Relaxed structures from a DFT study of these cases:
- a Ga vacancy with added H near the interface of SiO2 on the polar faces of GaN
- a Ga vacancy near the interface of SiO2 on the polar faces of GaN

They can include metastable forms and reference structures, such as a clean host or a free molecule. Learned potentials proposed many of the starting structures, and made any amorphous part.

A periodic cell (Ga78H7N75O73Si33, charge +2), relaxed in r2SCAN:
266
Lattice="11.4786 0 0 -0.4415 11.4701 0 0.483 -0.349 25.1699" pbc="T T T"
N 2.293 8.884 0.413
N 8.451 7.242 0.51
N 4.594 11.15 0.578
N 9.377 4.218 0.686
N 6.246 4.92 0.723
N 3.218 5.77 0.693
N 0.108 6.512 0.696
N 5.408 8.053 0.661
N 1.881 0.494 0.834
N 1.006 3.505 0.835
N 10.704 9.598 0.81
N 7.722 10.393 0.824
N 10.314 1.223 0.889
N 7.197 1.966 0.874
N 4.108 2.763 0.943
Ga 8.012 5.468 1.247
Ga 1.871 7.096 1.23
Ga 10.25 7.771 1.233
Ga 4.066 9.385 1.18
Ga 3.716 0.921 1.311
Ga 11.117 4.775 1.343
Ga 4.993 6.244 1.338
Ga 7.194 8.59 1.304
Ga 1.022 10.124 1.299
Ga 6.759 0.153 1.351
Ga 8.978 2.468 1.415
Ga 2.758 4.035 1.412
Ga 0.56 1.741 1.482
Ga 5.88 3.225 1.498
Ga 9.454 10.927 1.473
N 8.064 5.532 3.241
N 1.894 7.082 3.218
N 10.252 7.814 3.23
N 4.089 9.357 3.189
N 6.759 0.164 3.318
N 3.679 0.932 3.304
N 11.147 4.76 3.311
N 4.988 6.293 3.285
N 7.193 8.577 3.26
N 1.018 10.11 3.265
N 0.584 1.717 3.408
N 8.957 2.475 3.375
N 5.875 3.23 3.417
N 2.767 4.014 3.352
N 9.421 10.886 3.401
Ga 1.916 0.416 3.937
Ga 9.376 4.275 3.948
Ga 6.321 5.037 3.949
Ga 3.214 5.813 3.909
Ga 0.12 6.562 3.879
Ga 8.509 7.297 3.911
Ga 5.415 8.09 3.878
Ga 2.347 8.848 3.892
Ga 10.739 9.577 3.925
Ga 7.64 10.356 3.942
Ga 4.551 11.121 3.914
Ga 10.291 1.207 4.008
Ga 7.198 1.94 3.989
Ga 4.091 2.718 3.971
Ga 1.001 3.511 3.979
N 1.903 0.423 5.902
N 7.192 1.96 5.934
N 4.097 2.735 5.929
N 1.005 3.499 5.923
N 9.374 4.278 5.909
N 6.323 5.042 5.9
N 3.229 5.806 5.859
N 0.126 6.562 5.867
N 8.507 7.312 5.883
N 5.429 8.09 5.853
N 2.344 8.859 5.857
N 10.743 9.596 5.887
N 7.644 10.362 5.904
N 4.562 11.141 5.876
N 10.295 1.199 5.964
Ga 6.768 0.171 6.54
Ga 3.667 0.933 6.517
Ga 8.955 2.486 6.54
Ga 5.875 3.264 6.539
Ga 2.769 4.037 6.514
Ga 11.148 4.772 6.504
Ga 4.99 6.318 6.537
Ga 1.908 7.073 6.473
Ga 10.266 7.831 6.516
Ga 7.184 8.585 6.524
Ga 4.117 9.356 6.523
Ga 1.016 10.119 6.529
Ga 9.416 10.861 6.539
Ga 0.599 1.707 6.552
Ga 8.063 5.549 6.585
N 4.99 6.174 8.439
N 1.933 7.073 8.436
N 4.048 9.465 8.421
N 6.796 0.185 8.497
N 3.665 0.955 8.474
N 0.621 1.702 8.537
N 8.957 2.476 8.482
N 5.879 3.27 8.494
N 2.743 4.04 8.464
N 11.146 4.758 8.46
N 10.257 7.834 8.484
N 7.254 8.604 8.489
N 1.001 10.133 8.515
N 9.439 10.847 8.5
N 8.063 5.538 8.562
H 6.32 8.344 8.822
Ga 4.087 2.773 9.041
Ga 0.142 6.558 8.961
Ga 2.377 8.866 9.032
Ga 10.284 1.188 9.057
Ga 7.197 1.978 9.136
Ga 1.003 3.524 9.119
Ga 9.392 4.242 9.142
Ga 3.281 5.803 9.111
Ga 4.585 11.166 9.082
Ga 1.946 0.415 9.166
Ga 6.297 5.054 9.249
Ga 8.515 7.309 9.218
Ga 10.747 9.575 9.199
Ga 7.679 10.38 9.183
N 4.021 2.795 10.93
N 0.232 6.56 10.873
N 10.304 1.185 10.974
N 2.425 8.877 11.012
N 4.568 11.178 11.04
N 7.167 1.969 11.083
N 0.963 3.521 11.135
N 9.398 4.215 11.09
N 3.282 5.799 11.107
N 7.753 10.375 11.117
N 8.541 7.296 11.195
N 10.822 9.503 11.22
N 1.977 0.423 11.302
N 6.249 4.979 11.261
Ga 1.965 7.087 11.321
Ga 4.25 9.333 11.372
Ga 0.555 1.688 11.484
Ga 11.131 4.864 11.626
N 5.521 8.07 11.568
Ga 6.817 0.167 11.7
Ga 3.812 1.065 11.706
Ga 8.958 2.418 11.721
Ga 5.764 3.142 11.711
Ga 10.357 7.649 11.689
Ga 2.765 4.024 11.777
Ga 8.051 5.473 11.776
Ga 9.527 10.882 11.757
Ga 1.105 10.047 11.877
Ga 4.987 6.315 11.994
Ga 7.281 8.64 11.96
O 10.742 6.047 13.103
O 4.904 2.061 13.183
H 2.708 3.994 13.3
O 10.64 -0.072 13.394
O 6.078 11.216 13.407
O 8.87 1.913 13.452
O 8.25 5.343 13.557
O 1.497 9.407 13.576
O 7.532 9.004 13.748
O 4.752 6.196 13.847
Si 9.67 5.564 14.264
Si 9.655 0.818 14.352
Si 6.943 10.341 14.446
Si 4.968 2.44 14.784
O 6.113 3.595 14.887
O 10.157 4.194 14.948
O 3.498 8.187 15.033
Si 2.27 9.49 14.956
O 3.296 10.729 15.022
O 8.153 11.258 15.044
H 4.36 8.665 15.147
Si 3.99 6.475 15.205
O 3.533 3.002 15.271
O 9.671 6.779 15.331
O 2.673 5.545 15.355
O 10.553 1.611 15.451
O 5.776 10.053 15.599
O 5.369 1.177 15.711
O 0.976 3.421 15.677
Si 10.877 3.124 15.926
Si 2.449 4.007 15.93
Si 4.579 11.101 15.992
O 7.406 5.745 16.06
Si 6.832 4.217 16.206
O 1.402 9.313 16.263
Si 8.537 6.864 16.473
O 4.804 6.622 16.603
O 7.947 3.182 16.722
O 8.112 8.422 16.666
O 10.405 9.809 16.874
O 5.676 4.314 17.35
O 10.38 3.272 17.476
O 2.667 4.088 17.498
Si 0.392 9.508 17.521
Si 8.919 9.565 17.507
O 4.145 10.814 17.507
O 7.971 10.855 17.715
O 9.141 6.406 17.9
Si 5.315 5.781 17.95
Si 8.86 3.101 18.074
O 0.442 8.126 18.362
O 0.893 10.749 18.451
O 6.637 6.314 18.745
O 8.611 1.713 18.844
Si 2.724 4.811 18.929
Si 4.826 -0.175 19.048
Si 7.957 0.247 19.027
O 4.09 5.697 18.985
O 9.278 9.091 19.017
O 8.404 4.27 19.108
O 1.449 5.773 19.14
Si 8.187 5.879 19.105
O 6.363 0.288 19.157
O 3.933 1.153 19.283
Si 0.988 7.247 19.615
Si 1.137 -0.209 20
O 2.772 3.601 19.964
O 3.988 10.039 20.009
O 2.301 7.972 20.214
O 1.583 1.32 20.275
Si 3.042 2.056 20.301
Si 9.374 10.024 20.348
O 8.074 10.981 20.367
O 10.625 11.043 20.367
O 8.649 6.529 20.498
O 11.274 7.057 20.708
Si 2.836 9.33 20.919
O 1.589 10.357 20.991
Si 9.804 7.308 21.328
O 9.508 8.895 21.477
O 3.884 2.179 21.672
O 5.365 0.072 22.296
O 3.225 8.939 22.451
Si 4.811 1.493 22.784
O 9.692 6.747 22.867
O 5.727 8.982 23.368
O 6.025 2.271 23.539
O 4.917 4.489 23.479
O 11.079 4.574 23.523
O 2.323 5.071 23.535
O 1.101 7.669 23.497
O 9.758 2.236 23.614
O 8.367 4.431 23.611
O 6.98 6.581 23.64
O 1.126 1.224 23.715
Ga 5.605 10.72 23.746
O 7.789 -0.221 23.785
O 4.284 6.929 23.774
Si 2.267 8.723 23.762
O 8.317 8.658 23.813
O 1.622 10.224 23.85
O 9.918 10.674 23.8
O 3.713 1.02 23.946
Ga 6.608 4.042 23.935
Ga 0.748 5.914 23.897
Si 8.531 7.074 23.942
Si 9.791 3.78 24.025
Ga 10.86 0.916 24.078
Si 3.773 5.407 24.063
Si 5.74 7.585 24.056
Si 2.304 0.298 24.242
Si 8.45 10.195 24.219
H 7.663 1.587 25.017
H 1.493 3.103 24.98
H 11.133 9.369 24.962
H 4.673 2.446 25.098

A periodic cell (Ga78H7N75O73Si33, charge +3, net moment 1 μB), relaxed in r2SCAN:
266
Lattice="11.4786 0 0 -0.4415 11.4701 0 0.483 -0.349 25.1699" pbc="T T T"
N 2.28 8.854 0.413
N 8.448 7.201 0.498
N 4.582 11.123 0.573
N 9.371 4.18 0.695
N 6.233 4.884 0.75
N 3.203 5.74 0.713
N 0.096 6.482 0.695
N 5.396 8.012 0.676
N 1.869 0.463 0.837
N 0.989 3.47 0.836
N 10.693 9.563 0.813
N 7.712 10.361 0.834
N 10.302 1.193 0.894
N 7.186 1.931 0.883
N 4.092 2.728 0.948
Ga 4.046 9.363 1.149
Ga 8.006 5.431 1.218
Ga 1.853 7.074 1.213
Ga 10.24 7.738 1.215
Ga 6.742 0.117 1.336
Ga 3.7 0.886 1.3
Ga 11.108 4.744 1.332
Ga 4.979 6.203 1.334
Ga 7.194 8.556 1.267
Ga 1.011 10.096 1.286
Ga 8.966 2.43 1.412
Ga 2.74 3.993 1.396
Ga 0.548 1.704 1.477
Ga 5.862 3.178 1.49
Ga 9.447 10.896 1.462
N 8.055 5.494 3.239
N 1.863 7.06 3.224
N 10.235 7.783 3.232
N 4.051 9.344 3.17
N 6.731 0.13 3.321
N 3.655 0.901 3.31
N 11.13 4.727 3.315
N 4.961 6.258 3.332
N 7.185 8.547 3.25
N 0.999 10.077 3.266
N 0.564 1.679 3.414
N 8.933 2.439 3.387
N 5.847 3.181 3.425
N 2.74 3.968 3.35
N 9.409 10.852 3.403
Ga 5.385 8.104 3.776
Ga 1.895 0.379 3.938
Ga 9.366 4.236 3.939
Ga 6.326 4.971 3.885
Ga 3.144 5.764 3.851
Ga 0.093 6.527 3.872
Ga 8.498 7.259 3.873
Ga 2.322 8.827 3.891
Ga 10.728 9.547 3.919
Ga 7.626 10.342 3.902
Ga 4.52 11.098 3.915
Ga 10.274 1.173 4
Ga 7.175 1.898 3.985
Ga 4.059 2.675 3.972
Ga 0.974 3.47 3.973
N 5.394 8.095 5.793
N 1.882 0.376 5.914
N 7.151 1.924 5.947
N 0.978 3.461 5.925
N 9.346 4.248 5.92
N 6.292 4.999 5.914
N 3.177 5.755 5.868
N 0.101 6.523 5.879
N 8.486 7.268 5.883
N 2.33 8.824 5.871
N 10.73 9.556 5.896
N 7.62 10.343 5.899
N 4.53 11.101 5.893
N 10.266 1.162 5.97
N 4.059 2.697 5.952
Ga 4.954 6.298 6.058
Ga 7.165 8.56 6.34
Ga 6.726 0.132 6.537
Ga 3.636 0.886 6.545
Ga 0.58 1.662 6.543
Ga 8.922 2.446 6.521
Ga 5.83 3.211 6.532
Ga 2.728 3.976 6.531
Ga 11.131 4.729 6.508
Ga 1.875 7.053 6.472
Ga 10.251 7.798 6.505
Ga 4.081 9.333 6.547
Ga 9.403 10.819 6.522
Ga 8.037 5.51 6.562
Ga 1.003 10.078 6.563
N 1.918 7.041 8.422
N 6.749 0.124 8.518
N 3.642 0.897 8.513
N 0.593 1.642 8.516
N 8.901 2.443 8.467
N 5.818 3.246 8.511
N 2.703 3.991 8.497
N 11.131 4.713 8.473
N 10.201 7.804 8.487
N 6.957 8.541 8.454
N 4.128 9.334 8.479
N 9.405 10.774 8.493
N 7.989 5.514 8.567
N 1.015 10.06 8.559
N 5.885 8.027 8.787
Ga 10.26 1.153 9.015
Ga 0.11 6.527 9
Ga 7.16 1.91 9.145
Ga 4.029 2.701 9.1
Ga 9.398 4.18 9.137
Ga 2.397 8.792 9.145
Ga 4.531 11.089 9.135
Ga 1.905 0.373 9.231
Ga 0.928 3.41 9.201
Ga 10.748 9.541 9.231
Ga 7.673 10.436 9.231
Ga 2.892 5.686 9.299
Ga 8.575 7.193 9.292
Ga 6.471 4.755 9.431
H 5.541 7.935 10.564
N 10.222 1.165 10.891
N 0.235 6.518 10.864
N 3.984 2.748 10.98
N 7.117 1.941 11.092
N 9.352 4.204 11.071
N 3.262 5.762 11.118
N 2.388 8.783 11.093
N 7.729 10.337 11.142
N 4.531 11.134 11.123
N 0.894 3.418 11.225
N 8.498 7.271 11.208
N 1.921 0.396 11.288
N 6.226 4.93 11.322
N 10.786 9.474 11.27
Ga 11.109 4.841 11.633
N 5.48 8.036 11.593
Ga 4.104 9.357 11.591
Ga 6.785 0.145 11.748
Ga 0.417 1.546 11.745
Ga 8.923 2.4 11.681
Ga 10.371 7.592 11.733
Ga 9.541 10.901 11.723
Ga 3.735 1.023 11.77
Ga 5.706 3.06 11.82
Ga 2.71 3.958 11.839
Ga 8.049 5.442 11.845
Ga 1.896 7.021 11.817
Ga 1.099 10.029 11.931
Ga 7.311 8.626 12.034
Ga 4.91 6.214 12.12
O 10.61 6.074 13.052
O 10.961 0.346 13.194
O 4.893 2.012 13.236
H 1.707 6.845 13.316
O 8.929 1.992 13.435
H 2.747 4.021 13.357
O 6.2 11.196 13.457
O 8.198 5.307 13.609
O 1.522 9.742 13.649
O 7.541 8.928 13.79
O 4.809 6.217 13.906
Si 9.826 0.955 14.288
Si 9.627 5.59 14.296
Si 7.107 10.342 14.486
O 3.215 8.059 14.846
O 8.505 11.156 14.778
Si 4.98 2.426 14.857
O 6.097 3.621 14.87
O 10.203 4.248 14.938
Si 2.421 9.474 14.958
O 3.577 10.626 14.964
Si 3.921 6.643 15.204
O 3.527 2.941 15.321
O 9.652 6.836 15.31
O 2.769 5.498 15.394
O 10.598 1.698 15.478
O 1.006 3.48 15.719
O 5.449 1.188 15.758
O 6.115 10.234 15.764
Si 10.917 3.216 15.97
Si 2.505 4.013 15.991
O 7.384 5.857 16.028
Si 4.741 11.072 16.018
Si 6.796 4.327 16.174
O 1.555 9.52 16.297
Si 8.53 6.955 16.471
O 4.769 6.802 16.599
O 7.927 3.313 16.709
O 8.201 8.532 16.665
O 10.521 9.861 16.852
O 5.622 4.451 17.285
O 10.359 3.374 17.488
Si 0.511 9.576 17.515
Si 9.048 9.651 17.506
O 4.204 10.81 17.509
O 2.674 4.061 17.566
O 8.142 10.978 17.684
Si 5.276 5.925 17.901
O 9.126 6.467 17.887
Si 8.827 3.207 18.069
O 0.535 8.153 18.303
O 0.932 10.784 18.526
O 6.615 6.422 18.704
O 8.585 1.817 18.83
Si 4.883 -0.174 19.044
Si 8.024 0.312 18.996
Si 2.755 4.849 18.963
O 4.08 5.791 18.966
O 9.396 9.184 19.022
O 6.432 0.266 19.124
O 8.36 4.36 19.114
Si 8.147 5.968 19.087
O 1.463 5.791 19.192
O 4.008 1.166 19.315
Si 1.005 7.289 19.595
O 2.885 3.658 20.018
O 4.043 10.041 20.015
Si 1.201 -0.148 20.057
O 2.287 8.03 20.244
O 1.642 1.391 20.286
Si 3.116 2.095 20.312
O 8.152 11.069 20.344
Si 9.44 10.099 20.369
O 8.61 6.623 20.479
O 10.702 11.097 20.482
O 11.251 7.13 20.658
Si 2.878 9.369 20.931
O 1.686 10.454 21.055
Si 9.791 7.368 21.298
O 9.492 8.95 21.494
O 3.93 2.196 21.706
O 5.363 0.048 22.292
O 3.245 8.941 22.471
Si 4.83 1.466 22.8
O 9.688 6.747 22.829
O 5.732 8.949 23.396
O 4.908 4.45 23.513
O 11.064 4.553 23.534
O 1.101 7.64 23.491
O 6.041 2.221 23.593
O 9.739 2.206 23.624
O 8.359 4.423 23.648
O 2.31 5.03 23.562
O 6.97 6.545 23.641
O 1.117 1.205 23.728
Si 2.26 8.704 23.746
Ga 5.605 10.694 23.723
O 7.789 -0.25 23.798
O 4.27 6.897 23.788
O 8.308 8.62 23.837
O 9.919 10.637 23.827
Ga 6.598 3.991 23.934
Ga 0.738 5.89 23.878
Si 8.528 7.032 23.914
O 1.592 10.191 23.87
O 3.712 0.981 23.955
Si 9.783 3.749 24.029
Ga 10.851 0.886 24.067
Si 3.763 5.374 24.068
Si 5.731 7.544 24.057
Si 2.297 0.269 24.235
Si 8.446 10.16 24.22
H 7.644 1.556 25.024
H 1.474 3.064 24.98
H 11.122 9.339 24.965
H 4.667 2.41 25.102

A periodic cell (Ga78H7N75O73Si33, charge +2, net moment 2 μB), relaxed in r2SCAN:
266
Lattice="11.4786 0 0 -0.4415 11.4701 0 0.483 -0.349 25.1699" pbc="T T T"
N 2.287 8.851 0.418
N 8.451 7.199 0.503
N 4.584 11.118 0.579
N 9.373 4.18 0.695
N 6.238 4.881 0.741
N 3.208 5.736 0.707
N 0.103 6.479 0.699
N 5.401 8.011 0.674
N 1.873 0.461 0.838
N 0.994 3.468 0.839
N 10.699 9.561 0.815
N 7.715 10.358 0.838
N 10.305 1.191 0.896
N 7.189 1.93 0.884
N 4.097 2.725 0.952
Ga 8.007 5.428 1.232
Ga 1.862 7.068 1.227
Ga 10.245 7.735 1.225
Ga 4.054 9.356 1.169
Ga 6.745 0.117 1.346
Ga 3.705 0.883 1.313
Ga 11.111 4.741 1.342
Ga 4.984 6.201 1.337
Ga 7.193 8.552 1.285
Ga 1.016 10.092 1.295
Ga 8.969 2.43 1.419
Ga 2.746 3.994 1.407
Ga 0.553 1.703 1.484
Ga 5.867 3.181 1.499
Ga 9.451 10.893 1.469
N 8.052 5.491 3.243
N 1.876 7.052 3.23
N 10.242 7.778 3.233
N 4.063 9.333 3.183
N 6.736 0.129 3.321
N 3.661 0.895 3.312
N 11.133 4.725 3.316
N 4.967 6.253 3.308
N 7.183 8.541 3.263
N 1.005 10.072 3.269
N 0.57 1.677 3.415
N 8.938 2.438 3.387
N 5.852 3.186 3.427
N 2.746 3.97 3.354
N 9.413 10.849 3.404
Ga 5.385 8.076 3.816
Ga 1.9 0.376 3.946
Ga 9.366 4.236 3.948
Ga 6.315 4.982 3.915
Ga 3.172 5.764 3.879
Ga 0.105 6.523 3.884
Ga 8.504 7.254 3.884
Ga 2.329 8.821 3.904
Ga 10.733 9.543 3.927
Ga 7.628 10.339 3.91
Ga 4.527 11.09 3.926
Ga 10.278 1.172 4.008
Ga 7.178 1.899 3.991
Ga 4.064 2.674 3.979
Ga 0.981 3.47 3.981
N 5.397 8.069 5.826
N 1.884 0.373 5.914
N 7.157 1.92 5.944
N 4.061 2.691 5.946
N 0.98 3.458 5.926
N 9.35 4.247 5.919
N 6.295 4.995 5.917
N 3.192 5.75 5.873
N 0.114 6.519 5.88
N 8.497 7.265 5.883
N 2.336 8.82 5.874
N 10.734 9.553 5.897
N 7.626 10.343 5.897
N 4.538 11.095 5.895
N 10.271 1.16 5.97
Ga 4.959 6.281 6.252
Ga 7.175 8.558 6.346
Ga 6.732 0.132 6.547
Ga 3.64 0.881 6.547
Ga 8.925 2.446 6.528
Ga 5.833 3.203 6.545
Ga 2.732 3.972 6.543
Ga 11.133 4.726 6.521
Ga 1.89 7.046 6.489
Ga 10.263 7.791 6.516
Ga 9.409 10.817 6.528
Ga 0.585 1.662 6.552
Ga 8.04 5.508 6.58
Ga 4.087 9.328 6.567
Ga 1.008 10.073 6.569
N 1.962 7.021 8.43
N 7.021 8.545 8.449
N 6.757 0.129 8.521
N 3.638 0.895 8.507
N 0.597 1.649 8.519
N 8.904 2.444 8.466
N 5.822 3.23 8.505
N 2.701 3.988 8.495
N 11.119 4.711 8.476
N 10.234 7.79 8.489
N 4.106 9.357 8.488
N 9.413 10.779 8.495
N 7.969 5.517 8.567
N 1.009 10.06 8.557
N 5.944 8.026 8.75
Ga 10.265 1.163 9.016
Ga 0.165 6.507 9.003
Ga 7.153 1.942 9.144
Ga 4.03 2.701 9.079
Ga 9.361 4.195 9.137
Ga 2.393 8.786 9.137
Ga 4.533 11.098 9.129
Ga 1.905 0.373 9.226
Ga 0.943 3.433 9.196
Ga 3.136 5.71 9.228
Ga 10.75 9.533 9.23
Ga 7.684 10.45 9.236
Ga 6.249 4.93 9.319
Ga 8.597 7.18 9.282
H 5.552 7.906 10.548
N 10.222 1.166 10.893
N 0.231 6.517 10.866
N 3.979 2.747 10.962
N 7.117 1.941 11.09
N 9.349 4.203 11.071
N 3.26 5.761 11.118
N 2.384 8.784 11.088
N 7.73 10.341 11.145
N 4.533 11.138 11.118
N 0.891 3.42 11.22
N 8.502 7.268 11.2
N 1.921 0.395 11.287
N 6.206 4.941 11.298
N 10.786 9.473 11.267
Ga 4.11 9.35 11.542
Ga 11.104 4.84 11.622
N 5.484 8.031 11.573
Ga 6.782 0.152 11.742
Ga 0.423 1.554 11.727
Ga 8.919 2.404 11.677
Ga 10.37 7.587 11.724
Ga 9.545 10.9 11.72
Ga 3.737 1.03 11.758
Ga 5.706 3.083 11.773
Ga 2.71 3.971 11.814
Ga 8.018 5.43 11.808
Ga 1.901 7.005 11.791
Ga 1.102 10.024 11.925
Ga 7.311 8.62 12.017
Ga 4.904 6.204 12.116
O 10.614 6.068 13.054
O 10.954 0.338 13.197
O 4.888 2.026 13.22
H 2.741 3.998 13.337
H 1.713 6.87 13.298
O 8.929 1.994 13.434
O 6.202 11.225 13.458
O 8.184 5.322 13.583
O 1.497 9.744 13.655
O 7.528 8.94 13.778
O 4.808 6.246 13.911
Si 9.823 0.952 14.282
Si 9.609 5.593 14.275
Si 7.101 10.353 14.475
Si 4.968 2.429 14.835
O 8.499 11.16 14.789
O 6.081 3.626 14.871
O 10.169 4.252 14.944
O 3.194 8.065 14.875
Si 2.405 9.481 14.955
O 3.562 10.631 14.96
Si 3.915 6.653 15.204
O 3.516 2.938 15.319
O 9.634 6.835 15.299
O 2.77 5.501 15.4
O 10.593 1.7 15.476
O 5.435 1.194 15.748
O 0.99 3.498 15.712
O 6.107 10.238 15.755
Si 10.901 3.222 15.959
Si 2.495 4.014 15.982
O 7.372 5.852 16.03
Si 4.733 11.077 16.004
Si 6.781 4.324 16.172
O 1.543 9.541 16.301
Si 8.519 6.95 16.462
O 4.763 6.807 16.605
O 7.91 3.308 16.712
O 8.189 8.527 16.669
O 10.508 9.863 16.855
O 5.613 4.45 17.29
O 10.347 3.373 17.483
Si 0.499 9.581 17.514
Si 9.034 9.649 17.504
O 4.204 10.814 17.501
O 2.658 4.055 17.562
O 8.125 10.974 17.687
Si 5.267 5.925 17.899
O 9.116 6.464 17.881
Si 8.818 3.205 18.064
O 0.527 8.155 18.3
O 0.916 10.785 18.533
O 6.605 6.42 18.709
O 8.578 1.816 18.83
Si 4.874 -0.173 19.035
Si 8.013 0.313 18.997
Si 2.745 4.845 18.955
O 4.069 5.787 18.964
O 9.385 9.186 19.022
O 6.42 0.27 19.132
O 8.353 4.358 19.113
Si 8.14 5.966 19.083
O 1.455 5.79 19.189
O 3.993 1.164 19.305
Si 0.998 7.289 19.59
O 2.875 3.655 20.015
O 4.031 10.043 20.009
Si 1.191 -0.15 20.064
O 2.28 8.03 20.239
O 1.636 1.388 20.294
Si 3.11 2.092 20.311
O 8.143 11.07 20.345
Si 9.43 10.099 20.37
O 8.606 6.62 20.474
O 10.692 11.097 20.49
O 11.244 7.132 20.654
Si 2.872 9.367 20.931
O 1.678 10.45 21.057
Si 9.784 7.365 21.299
O 9.482 8.948 21.492
O 3.937 2.189 21.696
O 5.361 0.04 22.301
O 3.245 8.933 22.466
Si 4.832 1.464 22.801
O 9.683 6.747 22.827
O 5.734 8.947 23.39
O 4.914 4.454 23.503
O 11.066 4.559 23.533
O 1.108 7.638 23.494
O 6.044 2.222 23.585
O 9.751 2.208 23.62
O 8.363 4.417 23.638
O 2.317 5.03 23.553
O 6.973 6.546 23.642
O 1.12 1.196 23.726
Ga 5.604 10.69 23.737
O 7.789 -0.254 23.8
O 4.273 6.898 23.788
O 8.312 8.62 23.837
Si 2.27 8.698 23.753
O 9.918 10.638 23.826
Ga 6.601 3.992 23.94
Ga 0.747 5.888 23.89
Si 8.53 7.033 23.922
O 1.607 10.189 23.869
O 3.71 0.99 23.953
Si 9.787 3.751 24.032
Ga 10.854 0.885 24.076
Si 3.768 5.372 24.068
Si 5.734 7.545 24.061
Si 2.302 0.267 24.24
Si 8.446 10.159 24.227
H 7.647 1.555 25.027
H 1.481 3.063 24.984
H 11.128 9.335 24.967
H 4.669 2.406 25.106
